First-principles data

monoclinic HfO$_{2}$, interstitial Ti (Ti$_{i}$), net spin moment: 0 μB for charge 0, 1 μB for charge -1 by hybrid DFT (HSE06) (remark: the spin is unsure; a lower electronic state was found; the carrier changes its orbital on the way; from an extrapolated curve; such barriers missed their lab check, and real ones can be far lower) → classical capture barrier from the configuration-coordinate curves (electron capture at charge 0) 0.06 eV, Marcus capture barrier (electron capture at charge 0) 0.04 eV